Formula, Symmetry, Functional, Mean Bader basin volume (Cs) [Å³], Mean Bader basin volume (Hg) [Å³], Mean Bader basin volume (Cl) [Å³]
CsHg3Cl7, C2/m, r2SCAN+rVV10, 36.2, 22.1, 28.9